[HSE06] Au3Cu13 in Amm2, Pd substituting for Au (next to 2 Au and 10 Cu), 1 in 6: substitution energy = -0.44 eV
[HSE06] Ag3LaSb2 in P-3m1, neutral La_i, 36-atom simulation cell: computed gap between filled and empty levels = 0.000 eV
[r²SCAN] Ba3O9Sn2Ta in P4/mmm, F_O (site 4 of 4), 1/18 substitution: lattice constant a = 4.168 Å, lattice constant c = 12.73 Å, mean distance from the doped site to its 2 nearest neighbours = 2.295 Å, change in volume per atom = 2.597 %
[HISS] MnNi2S6 in C2/m, 2D slab, 2 layers thick: computed band gap = 0.55 eV
[OFR2] BeMgTe4Zn2 in P3m1: computed widest gap near the Fermi level = 1.862 eV, computed gap between filled and empty levels = 1.862 eV
[HSE06] AsGa3InP3 in R3m, Se_As, 1/4 substitution: computed widest gap near the Fermi level = 1.407 eV, computed gap between filled and empty levels = 0.000 eV
[GGA-PBEsol] MnFe2Si in Fm-3m: bulk modulus = 265 GPa
[GGA-PBEsol] Ta5NbSi4 in P4/m: density of states within about 0.4 eV of the Fermi level = 0.543 states/eV per atom, shear modulus (Hill average) = 121.2 GPa, Young's modulus (Hill average) = 307.3 GPa, highest zone-centre vibration of the computed cell = 473.2 cm⁻¹, energy of mixing from Nb3Si2 and Ta3Si2 in the P4/mbm structure = 7.202 meV/atom, Poisson's ratio (Hill average) = 0.268
[GGA-PBEsol] CdHgS6Zn4 in P3m1, neutral V_S (site 1 of 6), 36-atom cell, chemical potentials of the pure elements: defect formation energy = 0.95 eV
[HSE06] (100)-oriented Mg5Se4Te surface in I-4m2, film thickness 8.6 Å: computed smallest direct gap = 2.936 eV
[SevenNet-0+D3(BJ) (machine-learned potential)] CaCl2O4, neutral V_Cl in a sheet, 28-atom cell, chemical potentials of the pure elements: defect formation energy = 1.06 eV
[r2SCAN+rVV10] (010)-oriented AgInMg2Se4 surface in Cm, film thickness 10.6 Å: ionization energy = 5.58 eV
[SCAN+rVV10] As10BaGe7P2 in P-1: computed band gap = 0.88 eV
[AM05] Ga2Li2SSe3 in C2 (remark: doubtful: it includes the strain energy of another functional's geometry): energy of formation = -0.91 eV/atom
[GGA-PBEsol] Ga3Al2P3Sb2 in Cm: volume = 23.5 Å³/atom
[r2SCAN+SOC] (110)-oriented HfMgSc2 surface in P4/mmm, film thickness 6.8 Å (remark: doubtful: it includes the strain energy of another functional's geometry): surface energy = 1.34 J/m2
[rVV10] Nb2NiS6 in C2/m, neutral V_Nb, 27-atom cell, chemical potentials of the pure elements: defect formation energy = 5.99 eV
[r2SCAN+SOC] (010)-oriented MoNb3Ru surface in Cmcm, film thickness 16.1 Å: work function = 4.02 eV
[GGA-PBEsol] CoPdNi2 in R3m, (11-20) surface, 5.1 Å film: net moment = 0.89 μB/atom
[GGA-PBEsol] BeSnPAs in I212121, Nb substituting for Sn, 1 in 8: net spin moment of the cell = 1 μB, largest spin moment on one atom = 0.518 μB
[r²SCAN] Mg2Al2S2Se3, neutral Se vacancy (3-fold site) in a sheet, 36-atom cell: height between the outermost atoms = 12.31 Å, mean outward shift of the defect site's first shell of neighbours = -0.105 Å, largest shift of a host atom = 0.118 Å
[HSEsol] BiS2Sb3Te4 in Pm: computed band gap = 0.52 eV
[r2SCAN+SOC] (110)-oriented MnP-type palladium monosilicide surface in Pnma, film thickness 5.8 Å: work function = 4.77 eV
[r²SCAN] (001)-oriented CoMo5Ta6 surface in Immm, film thickness 13.5 Å: density of states within about 0.2 eV of the Fermi level = 0.775 states/eV per atom
[vdW-DF3-opt2] Mo2N4RuTi in P-3m1, C_N (next to 3 Mo and 3 Ti), 1/16 substitution (remark: doubtful: the cells may differ in a second way, such as a distortion that only some of them made, so their differences needn't come from the stated change): density of states within about 0.4 eV of the Fermi level = 0.621 states/eV per atom
[LDA] IrMoSi in Pnma, Al_Si, 1/8 substitution: density of states within about 0.4 eV of the Fermi level = 0.699 states/eV per atom
[r²SCAN] Au7In2Sb2Zn in Fmmm, Ni_Au (6-fold site), 1/14 substitution: density of states within about 0.4 eV of the Fermi level = 0.353 states/eV per atom
[r2SCAN+SOC] TaZn3 in P63/mmc: density of states within about 0.4 eV of the Fermi level = 0.334 states/eV per atom
[GGA-PBEsol] Pt5In in P-62m: density of states within about 0.4 eV of the Fermi level = 1.002 states/eV per atom
[PET-MAD-S 1.6 (machine-learned potential)] Ru3ScTi2 in P4/mmm: elastic constant C44 = 53.53 GPa, Poisson's ratio (Hill average) = 0.283, longitudinal speed of sound in a polycrystal = 5.761 km/s, transverse speed of sound in a polycrystal = 3.171 km/s, elastic Debye temperature = 425.3 K
[GGA-PBEsol] (110)-oriented NbNiTa surface in Fmmm, film thickness 8.4 Å: computed band gap = 0.00 eV
[PBEsol+SOC] Cr5NaSe8 in C2/m, neutral Se_i, 28-atom simulation cell: net spin moment of the cell = 30 μB, largest spin moment on one atom = 3.041 μB, largest orbital moment on one atom, in size = 0.005 μB